Computed values

layered hexagonal (held flat) AlN with In on 16.7% of the cation sites (clamped to the wurtzite phase's (0001) plane at -1% biaxial strain, one quasi-random Al40In8N48 cell) was studied in HSE06 on r²SCAN+rVV10 geometries (remark: this method missed its lab check), where its computed electronic band gap (counting any defect levels) equals 3.75 eV. AlN (wurtzite), Gd content 8.33% of cation sites ((0001) film at +1% biaxial strain, one quasi-random Al44Gd4N48 cell, lowest unconstrained path found for polarization reversal in 48 formula units) was studied in HSE06 on r²SCAN+rVV10 geometries (remark: 4f levels left out), where its computed electronic band gap (at the transition state) equals 4.43 eV. the monoclinic polymorph of ZrO2 (space group P21/c) (clamped to the polar phase's (111) plane at -1% biaxial strain, in its own lowest orientation) was studied in HSE06 on r²SCAN+rVV10 geometries (remark: not checked against measurements; the monoclinic phase is strongly distorted), where its computed electronic band gap equals 5.82 eV. α-In2Se3-like monolayer Ga2S3 (relaxed from a polar start, fourfold metal below and sixfold above) was studied in HSE06 on r²SCAN+rVV10 geometries (remark: not checked against measurements), where its computed electronic band gap equals 2.75 eV. a (100) superlattice of rutile TiO2 and ZrO2 (2 and 1 cation planes in turn, stress-free, space group Pnn2) was studied in HSE06 on r²SCAN+rVV10 geometries (remark: not checked against measurements; the rutile cell can't hold a distortion that may lower it), where its computed electronic band gap equals 3.76 eV. Within HSE06 on r²SCAN+rVV10 geometries, ZB Zn0.67Mg0.33O containing titanium dopants on 2.08% of cation sites and compensating cation vacancies at a site fraction of 2.08% (stress-free, one quasi-random Zn30Mg16TiO48 cell) (remark: this method missed its lab check) is found to have a computed electronic band gap (counting any defect levels) of 2.82 eV. Within r2SCAN meta-GGA, wurtzite AlN with Li on 12.5% of the cation sites and Hf on 25% of the cation sites (stress-free, one quasi-random Al30Hf12Li6N48 cell) (remark: the same calculation in HSE06 missed its lab check) is found to have a computed electronic band gap (counting any defect levels) of 2.08 eV. Within HSE06 on r²SCAN+rVV10 geometries, Ga0.75Sc0.25N (wurtzite), La content 16.7% of cation sites (stress-free, one quasi-random Ga28Sc12La8N48 cell, lowest unconstrained path found for polarization reversal in 48 formula units) is found to have a computed electronic band gap (at the transition state) of 2.62 eV. Within HSE06 on r²SCAN+rVV10 geometries, the 180° polarization domain wall on (21-30) in wurtzite-structure GaP (an IDB* with a kink every 2½ cells, whose step moves those kinks) (remark: not checked against measurements; small changes of the gap are unreliable) is found to have a computed electronic band gap (of a single domain, on the supercell's k-mesh) of 2.13 eV, a computed electronic band gap (with the walls, on the supercell's k-mesh) of 2.14 eV, a VBM position relative to the single-domain VBM of -0.03 eV and a conduction band edge relative to a single domain's of -0.02 eV. polar o-phase (Pca21) Hf0.75Zr0.25O2 containing uncompensated O vacancies at a site concentration of 4.69% (stress-free, one quasi-random Hf24Zr8O61 cell, uniform polarization reversal with oxygen crossing the cation planes, through Pbcm) was studied in HSE06 on r²SCAN+rVV10 geometries, where its computed electronic band gap (at the transition state) equals 2.19 eV. Within DFT-LDA, O-deficient, Nd-doped monoclinic HfO2 (P21/c), 6.25% of cation sites holding Nd and 1.56% of O sites empty for charge neutrality (clamped to the polar phase's (001) plane at +2% biaxial strain, in its own lowest orientation, one quasi-random Hf30Nd2O63 cell) (remark: not checked against measurements; 4f levels left out) is found to have a computed electronic band gap (counting any defect levels) of 3.41 eV. monoclinic (P21/c) HfO2 with Y on 12.5% of the cation sites, Ge on 6.25% of the cation sites and compensating vacancies on 3.12% of the O sites (stress-free, one quasi-random Hf26Y4Ge2O62 cell) was studied in DFT (PBEsol) (remark: not checked against measurements), where its computed electronic band gap (counting any defect levels) equals 3.54 eV.